First-principles data

Q: What does vdW-DF3-opt2 give for tetragonal intermetallic TiZr₂Cu [P4mm]?
A: The density of states within about 0.2 eV of the Fermi level is 0.790 states/eV per atom and the mean Fermi velocity is 2.328 10⁵ m/s.

Q: What does SevenNet-0 (machine-learned potential) give for tetragonal CaAg₂Si₂ (calcium silver silicide) [I4/mmm] (+1.2% equibiaxial strain in (100))?
A: The energy relative to the unstrained cell is 1.837 meV/atom and the mean in-plane stress, positive in tension is 1.252 GPa.